Computed values

r²SCAN+rVV10 with independent particles and r²SCAN+rVV10's gap, at long wavelengths predicts that Ca₂SbI (space group #166) (gap: own, wavelength: 589, thickness: 500) has a static refractive index in the independent-particle approximation of 2.59 and an independent-particle birefringence Δn in the long-wavelength limit of 0.060.